Simulation summary

Sr substituting for Bi in Bi2Ge3O9 (space group P63/m) (1 in 4) was studied in LAK, where its net spin magnetisation per cell equals 1 μ_B and its maximum site-projected spin moment equals 0.187 μ_B. The (100) surface of FrAuSe (space group Cmcm, #63) (3.6 Å thick layer) was studied in r2SCAN+D4, where its IP equals 3.95 eV. The (110) surface of Sc4Ni5Zn (space group P4/mmm, #123) (4.4 Å thick layer) was studied in HSE06 hybrid DFT (remark: doubtful: it includes the strain energy of another functional's geometry), where its surface energy γ equals 1.27 J m⁻². Within HSE06 hybrid DFT, the (100) surface of SnGeTe2 (space group Fdd2, #43) (15.1 Å thick layer) is found to have an electron affinity of 4.14 eV.